DFT results

[r²SCAN] Cu2InSn (space group #38): worst-axis resistivity scaling figure of merit ρ_0 × λ = 12.1 ×10⁻¹⁶ Ω m²
[r²SCAN] Li2AlF5 (space group #63): aluminum 3p occupation number per atom = 0.5, band center ε_3p − E_VBM of occupied Al states = -3.14 eV, fluorine 2p occupation number per atom = 5.7, band center ε_2p − E_VBM of occupied F states = -1.64 eV
[r²SCAN] cesium neodymium tetraphosphate (CsNdP4O12) (space group #4): stiffness coefficient c46 = 4.3 GPa
[r2SCAN+rVV10] Na2HgSI2 (space group Cmcm): average QTAIM charge of Na = 0.87 e, average QTAIM charge of Hg = 0.50 e, average QTAIM charge of S = -0.62 e, average QTAIM charge of I = -0.81 e